* NiSiV [P3m1, no. 156], In_{Si} center (next to 4 Ni), 1/12 substitution: r2SCAN+rVV10 density of states within about 0.4 eV of the Fermi level 0.539 states/eV per atom, spin polarisation near the Fermi level 6.71 %, net spin moment of the cell 7.94 μB, largest spin moment on one atom 1.048 μB
* Chevrel-phase Mo6S8Tl, Se_{S} center (3-fold site), 1/16 substitution: GGA-PBEsol substitution energy 0.60 eV
* BiSb2Te4 [R-3m, no. 166]: LDA calculated band gap 0.00 eV
* titanium disilicide [C2/c, no. 15], Be_{Si} center (12-fold site), 1/20 substitution: GGA-PBEsol density of states within about 0.4 eV of the Fermi level 0.263 states/eV per atom